First-principles data

Zn₄Ag₃Rh (P4/mmm, #123), (110)-oriented surface, t_film = 10.8 Å
functional: r²SCAN+D3(BJ)-ATM
theoretical E_gap: 0.00 eV

ZrScSr₂O₆ (P2₁/c, #14), neutral zirconium-site vacancy, 40-atom host supercell, chemical potentials taken from the elemental phases
functional: AM05
remark: doubtful: it includes the strain energy of another functional's geometry
energy of formation: 16.97 eV

PdNiGa₂V₁₂ (Fm-3, #202)
functional: r2SCAN
formation energy: -0.20 eV per atom

Ga₂ZnAu₂ (P6₃/mmc, #194), copper at the gold position, sublattice concentration 1/12
functional: r²SCAN+SOC
energy of substitution: 0.65 eV

In₂Bi₂Sb₂Te₉, cadmium at the bismuth position in a sheet, sublattice concentration 1/4
functional: HSE06
remark: doubtful: it includes the strain energy of another functional's geometry
energy of substitution: 0.27 eV

TaHf₂TiSe₈ (C2/m, #12)
functional: r²SCAN+D3(BJ)
theoretical E_gap: 0.00 eV

Zn₃Ti₉C₂N (P-3m1, #164)
functional: PET-MAD-S 1.6 (machine-learned potential)
atomic volume: 13.9 Å^3/atom

orthorhombic-II HfO₂
functional: r²SCAN+rVV10
theoretical smallest valence-to-conduction band gap at the same k-point: 3.925 eV
expt.: HfO2 (phase not stated): smallest direct gap 5.9 eV